We ran HSE06 with spin–orbit coupling on hole-type charge carriers in ZnSnP2 (No. 115) and found that its thermopower at 300 K for a doping level of 1e+18 cm⁻³ is 481 uV/K, its thermopower at 300 K for a doping level of 1e+19 cm⁻³ is 291 uV/K, its thermopower at 300 K for a doping level of 1e+20 cm⁻³ is 136 uV/K and its thermopower at 300 K for a doping level of 1e+21 cm⁻³ is 42 uV/K.
When holes in Sr3CrN3 (P63/m) is calculated with r2SCAN with spin–orbit coupling (remark: The undoped crystal's own electrons and holes change the coefficient by 10 μV/K or more up to 10²⁰ per cm³ at 300 K, up to 10²¹ at 600 K and up to 10²¹ at 900 K, and the second set's often at heavier doping and lower temperature too. Those values, of which some even have their sign reversed, hang on the overlap, and on giving electrons and holes the same relaxation time. r2SCAN can close a real gap. HSE06 gives these bands no gap), the thermopower at 300 K for a doping level of 1e+18 cm⁻³ is -5 uV/K, the thermopower at 300 K for a doping level of 1e+19 cm⁻³ is -5 uV/K, the thermopower at 300 K for a doping level of 1e+20 cm⁻³ is -6 uV/K and the thermopower at 300 K for a doping level of 1e+21 cm⁻³ is -2 uV/K.
We ran HSE06 with spin–orbit coupling on hole-type charge carriers in CdZnTeSe (No. 9) and found that its thermopower at 300 K for a doping level of 1e+18 cm⁻³ is 413 uV/K, its thermopower at 300 K for a doping level of 1e+19 cm⁻³ is 232 uV/K, its thermopower at 300 K for a doping level of 1e+20 cm⁻³ is 111 uV/K and its thermopower at 300 K for a doping level of 1e+21 cm⁻³ is 36 uV/K.
When hole-type charge carriers in Ba2ZnAs2 (No. 72) is calculated with r2SCAN with spin–orbit coupling (remark: The undoped crystal's own electrons and holes change the coefficient by 10 μV/K or more up to 10¹⁹ per cm³ at 900 K, and the second set's often at heavier doping and lower temperature too. Those values hang on the gap, and on giving electrons and holes the same relaxation time. r2SCAN usually makes a gap too narrow. HSE06 gives these bands a gap of 1.11 eV), the thermopower at 300 K for a doping level of 1e+18 cm⁻³ is 622 uV/K, the thermopower at 300 K for a doping level of 1e+19 cm⁻³ is 425 uV/K, the thermopower at 300 K for a doping level of 1e+20 cm⁻³ is 238 uV/K and the thermopower at 300 K for a doping level of 1e+21 cm⁻³ is 71 uV/K.
When hole-type charge carriers in Bi2Sn3Te2S4 (No. 166) is calculated with HSE06 with spin–orbit coupling, the thermopower at 300 K for a doping level of 1e+18 cm⁻³ is 265 uV/K, the thermopower at 300 K for a doping level of 1e+19 cm⁻³ is 300 uV/K, the thermopower at 300 K for a doping level of 1e+20 cm⁻³ is 142 uV/K and the thermopower at 300 K for a doping level of 1e+21 cm⁻³ is 23 uV/K.
We ran r2SCAN with spin–orbit coupling on hole-type charge carriers in Sm2O2Se (No. 164) and found that its thermopower at 300 K for a doping level of 1e+18 cm⁻³ is 484 uV/K, its thermopower at 300 K for a doping level of 1e+19 cm⁻³ is 290 uV/K, its thermopower at 300 K for a doping level of 1e+20 cm⁻³ is 125 uV/K and its thermopower at 300 K for a doping level of 1e+21 cm⁻³ is 37 uV/K.
We ran HSE06 with spin–orbit coupling on holes in Al2SiSe (I-42d) and found that its thermopower at 300 K for a doping level of 1e+18 cm⁻³ is 614 uV/K, its thermopower at 300 K for a doping level of 1e+19 cm⁻³ is 417 uV/K, its thermopower at 300 K for a doping level of 1e+20 cm⁻³ is 228 uV/K and its thermopower at 300 K for a doping level of 1e+21 cm⁻³ is 81 uV/K.
When holes in BaSe2O5 (P21/c) is calculated with HSE06 with spin–orbit coupling (remark: The holes are so heavy that they may hop rather than move in bands, which the calculation assumes), the thermopower at 300 K for a doping level of 1e+18 cm⁻³ is 735 uV/K, the thermopower at 300 K for a doping level of 1e+19 cm⁻³ is 537 uV/K, the thermopower at 300 K for a doping level of 1e+20 cm⁻³ is 338 uV/K and the thermopower at 300 K for a doping level of 1e+21 cm⁻³ is 142 uV/K.
When electrons as charge carriers in NaMgH3 (No. 62) is calculated with HSE06 with spin–orbit coupling, the thermopower at 300 K for a doping level of 1e+18 cm⁻³ is -403 uV/K, the thermopower at 300 K for a doping level of 1e+19 cm⁻³ is -218 uV/K, the thermopower at 300 K for a doping level of 1e+20 cm⁻³ is -100 uV/K and the thermopower at 300 K for a doping level of 1e+21 cm⁻³ is -57 uV/K.
When hole-type charge carriers in Ag2GeO3 (No. 19) is calculated with r2SCAN with spin–orbit coupling (remark: The undoped crystal's own electrons and holes change the coefficient by 10 μV/K or more up to 10¹⁹ per cm³ at 600 K and up to 10²⁰ at 900 K, and the second set's often at heavier doping and lower temperature too. Those values, of which some even have their sign reversed, hang on the gap, and on giving electrons and holes the same relaxation time. r2SCAN usually makes a gap too narrow. HSE06 gives these bands a gap of 1.29 eV), the thermopower at 300 K for a doping level of 1e+18 cm⁻³ is 599 uV/K, the thermopower at 300 K for a doping level of 1e+19 cm⁻³ is 403 uV/K, the thermopower at 300 K for a doping level of 1e+20 cm⁻³ is 213 uV/K and the thermopower at 300 K for a doping level of 1e+21 cm⁻³ is 70 uV/K.
When hole-type charge carriers in Hg2CdTeSe2 (No. 36) is calculated with r2SCAN with spin–orbit coupling (remark: The undoped crystal's own electrons and holes change the coefficient by 10 μV/K or more up to 10¹⁹ per cm³ at 300 K, up to 10²⁰ at 600 K and up to 10²⁰ at 900 K, and the second set's often at heavier doping and lower temperature too. Those values, of which some even have their sign reversed, hang on the gap, and on giving electrons and holes the same relaxation time. r2SCAN usually makes a gap too narrow. HSE06 gives these bands a gap of 0.29 eV), the thermopower at 300 K for a doping level of 1e+18 cm⁻³ is -57 uV/K, the thermopower at 300 K for a doping level of 1e+19 cm⁻³ is 179 uV/K, the thermopower at 300 K for a doping level of 1e+20 cm⁻³ is 120 uV/K and the thermopower at 300 K for a doping level of 1e+21 cm⁻³ is 39 uV/K.
We ran HSE06 with spin–orbit coupling on electrons as charge carriers in CdIn4As4S (No. 160) and found that its thermopower at 300 K for a doping level of 1e+18 cm⁻³ is -125 uV/K and its thermopower at 300 K for a doping level of 1e+19 cm⁻³ is -40 uV/K.
When electrons in Hg2Ge2AsP3 (C2) is calculated with HSE06 with spin–orbit coupling, the thermopower at 300 K for a doping level of 1e+18 cm⁻³ is -122 uV/K and the thermopower at 300 K for a doping level of 1e+19 cm⁻³ is -38 uV/K.
We ran r2SCAN with spin–orbit coupling on electrons in BaSrTa2O7 (Immm) and found that its thermopower at 300 K for a doping level of 1e+18 cm⁻³ is -484 uV/K, its thermopower at 300 K for a doping level of 1e+19 cm⁻³ is -286 uV/K, its thermopower at 300 K for a doping level of 1e+20 cm⁻³ is -107 uV/K and its thermopower at 300 K for a doping level of 1e+21 cm⁻³ is -21 uV/K.
We ran r2SCAN with spin–orbit coupling on hole-type charge carriers in monoclinic Cu2SiS3 (remark: The undoped crystal's own electrons and holes change the coefficient by 10 μV/K or more up to 10¹⁹ per cm³ at 900 K, and the second set's often at heavier doping and lower temperature too. Those values hang on the gap, and on giving electrons and holes the same relaxation time. r2SCAN usually makes a gap too narrow. HSE06 gives these bands a gap of 1.75 eV) and found that its thermopower at 300 K for a doping level of 1e+18 cm⁻³ is 507 uV/K, its thermopower at 300 K for a doping level of 1e+19 cm⁻³ is 312 uV/K, its thermopower at 300 K for a doping level of 1e+20 cm⁻³ is 142 uV/K and its thermopower at 300 K for a doping level of 1e+21 cm⁻³ is 74 uV/K.
We ran r2SCAN with spin–orbit coupling on hole-type charge carriers in CuHgInTe3 (No. 8) (remark: The undoped crystal's own electrons and holes change the coefficient by 10 μV/K or more up to 10¹⁹ per cm³ at 300 K, up to 10¹⁹ at 600 K and up to 10²⁰ at 900 K, and the second set's often at heavier doping and lower temperature too. Those values, of which some even have their sign reversed, hang on the gap, and on giving electrons and holes the same relaxation time. r2SCAN usually makes a gap too narrow. HSE06 gives these bands a gap of 0.34 eV) and found that its thermopower at 300 K for a doping level of 1e+18 cm⁻³ is -5 uV/K, its thermopower at 300 K for a doping level of 1e+19 cm⁻³ is 186 uV/K, its thermopower at 300 K for a doping level of 1e+20 cm⁻³ is 93 uV/K and its thermopower at 300 K for a doping level of 1e+21 cm⁻³ is 31 uV/K.
When holes in CsLaZnTe3 (Cmcm) is calculated with HSE06 with spin–orbit coupling, the thermopower at 300 K for a doping level of 1e+18 cm⁻³ is 454 uV/K, the thermopower at 300 K for a doping level of 1e+19 cm⁻³ is 264 uV/K, the thermopower at 300 K for a doping level of 1e+20 cm⁻³ is 118 uV/K and the thermopower at 300 K for a doping level of 1e+21 cm⁻³ is 34 uV/K.
We ran HSE06 with spin–orbit coupling on hole-type charge carriers in Sr3GeS4 (No. 31) and found that its thermopower at 300 K for a doping level of 1e+18 cm⁻³ is 512 uV/K, its thermopower at 300 K for a doping level of 1e+19 cm⁻³ is 316 uV/K, its thermopower at 300 K for a doping level of 1e+20 cm⁻³ is 138 uV/K and its thermopower at 300 K for a doping level of 1e+21 cm⁻³ is 26 uV/K.
We ran HSE06 with spin–orbit coupling on hole-type charge carriers in CsCl-type PbS and found that its thermopower at 300 K for a doping level of 1e+18 cm⁻³ is 40 uV/K, its thermopower at 300 K for a doping level of 1e+19 cm⁻³ is 40 uV/K, its thermopower at 300 K for a doping level of 1e+20 cm⁻³ is 41 uV/K and its thermopower at 300 K for a doping level of 1e+21 cm⁻³ is 43 uV/K.
We ran HSE06 with spin–orbit coupling on hole-type charge carriers in BaZnOTe (No. 186) and found that its thermopower at 300 K for a doping level of 1e+18 cm⁻³ is 434 uV/K, its thermopower at 300 K for a doping level of 1e+19 cm⁻³ is 243 uV/K, its thermopower at 300 K for a doping level of 1e+20 cm⁻³ is 89 uV/K and its thermopower at 300 K for a doping level of 1e+21 cm⁻³ is 19 uV/K.
We ran r2SCAN with spin–orbit coupling on hole-type charge carriers in tetragonal SrBi2Ta2O9 and found that its thermopower at 300 K for a doping level of 1e+18 cm⁻³ is 746 uV/K, its thermopower at 300 K for a doping level of 1e+19 cm⁻³ is 548 uV/K, its thermopower at 300 K for a doping level of 1e+20 cm⁻³ is 355 uV/K and its thermopower at 300 K for a doping level of 1e+21 cm⁻³ is 177 uV/K.
When hole-type charge carriers in TlF (No. 57) is calculated with HSE06 with spin–orbit coupling, the thermopower at 300 K for a doping level of 1e+18 cm⁻³ is 699 uV/K, the thermopower at 300 K for a doping level of 1e+19 cm⁻³ is 501 uV/K, the thermopower at 300 K for a doping level of 1e+20 cm⁻³ is 309 uV/K and the thermopower at 300 K for a doping level of 1e+21 cm⁻³ is 154 uV/K.
We ran HSE06 with spin–orbit coupling on hole-type charge carriers in GeAs2 (No. 55) and found that its thermopower at 300 K for a doping level of 1e+18 cm⁻³ is 514 uV/K, its thermopower at 300 K for a doping level of 1e+19 cm⁻³ is 322 uV/K, its thermopower at 300 K for a doping level of 1e+20 cm⁻³ is 159 uV/K and its thermopower at 300 K for a doping level of 1e+21 cm⁻³ is 26 uV/K.
We ran HSE06 with spin–orbit coupling on electrons in NaBa2IO6 (Fm-3m) and found that its thermopower at 300 K for a doping level of 1e+18 cm⁻³ is -402 uV/K, its thermopower at 300 K for a doping level of 1e+19 cm⁻³ is -211 uV/K and its thermopower at 300 K for a doping level of 1e+20 cm⁻³ is -68 uV/K.
When hole-type charge carriers in K2S (No. 225) is calculated with HSE06 with spin–orbit coupling (remark: The holes are so heavy that they may hop rather than move in bands, which the calculation assumes), the thermopower at 300 K for a doping level of 1e+18 cm⁻³ is 887 uV/K, the thermopower at 300 K for a doping level of 1e+19 cm⁻³ is 688 uV/K, the thermopower at 300 K for a doping level of 1e+20 cm⁻³ is 490 uV/K and the thermopower at 300 K for a doping level of 1e+21 cm⁻³ is 295 uV/K.
We ran HSE06 with spin–orbit coupling on electrons as charge carriers in rhombohedral CsGeBr3 and found that its thermopower at 300 K for a doping level of 1e+18 cm⁻³ is -331 uV/K, its thermopower at 300 K for a doping level of 1e+19 cm⁻³ is -166 uV/K, its thermopower at 300 K for a doping level of 1e+20 cm⁻³ is -88 uV/K and its thermopower at 300 K for a doping level of 1e+21 cm⁻³ is -38 uV/K.
We ran r2SCAN with spin–orbit coupling on hole-type charge carriers in BaAgSeF (No. 129) and found that its thermopower at 300 K for a doping level of 1e+18 cm⁻³ is 530 uV/K, its thermopower at 300 K for a doping level of 1e+19 cm⁻³ is 333 uV/K, its thermopower at 300 K for a doping level of 1e+20 cm⁻³ is 149 uV/K and its thermopower at 300 K for a doping level of 1e+21 cm⁻³ is 55 uV/K.
We ran HSE06 with spin–orbit coupling on electrons as charge carriers in Ba3Si4 (No. 136) and found that its thermopower at 300 K for a doping level of 1e+18 cm⁻³ is -427 uV/K, its thermopower at 300 K for a doping level of 1e+19 cm⁻³ is -236 uV/K, its thermopower at 300 K for a doping level of 1e+20 cm⁻³ is -84 uV/K and its thermopower at 300 K for a doping level of 1e+21 cm⁻³ is -52 uV/K.
When electrons as charge carriers in K2PdC2 (No. 164) is calculated with HSE06 with spin–orbit coupling, the thermopower at 300 K for a doping level of 1e+18 cm⁻³ is -493 uV/K, the thermopower at 300 K for a doping level of 1e+19 cm⁻³ is -297 uV/K, the thermopower at 300 K for a doping level of 1e+20 cm⁻³ is -124 uV/K and the thermopower at 300 K for a doping level of 1e+21 cm⁻³ is -33 uV/K.
We ran r2SCAN with spin–orbit coupling on holes in CaCrO4 (I41/amd) and found that its thermopower at 300 K for a doping level of 1e+18 cm⁻³ is 725 uV/K, its thermopower at 300 K for a doping level of 1e+19 cm⁻³ is 527 uV/K, its thermopower at 300 K for a doping level of 1e+20 cm⁻³ is 331 uV/K and its thermopower at 300 K for a doping level of 1e+21 cm⁻³ is 155 uV/K.
We ran HSE06 with spin–orbit coupling on electrons in CuMg14AlO16 (Pmmm) and found that its thermopower at 300 K for a doping level of 1e+18 cm⁻³ is -362 uV/K, its thermopower at 300 K for a doping level of 1e+19 cm⁻³ is -176 uV/K and its thermopower at 300 K for a doping level of 1e+20 cm⁻³ is -51 uV/K.
When electrons as charge carriers in CaNbO2N (No. 26) is calculated with HSE06 with spin–orbit coupling, the thermopower at 300 K for a doping level of 1e+18 cm⁻³ is -599 uV/K, the thermopower at 300 K for a doping level of 1e+19 cm⁻³ is -402 uV/K, the thermopower at 300 K for a doping level of 1e+20 cm⁻³ is -223 uV/K and the thermopower at 300 K for a doping level of 1e+21 cm⁻³ is -94 uV/K.